First-principles data

According to HSE, CuAgGe$_2$P$_2$S$_2$ [Pm] (remark: doubtful: it includes the strain energy of another functional's geometry) has a ΔE$_{mix}$ vs. R3m CuGePS and R3m AgGePS of 18.83 meV/atom.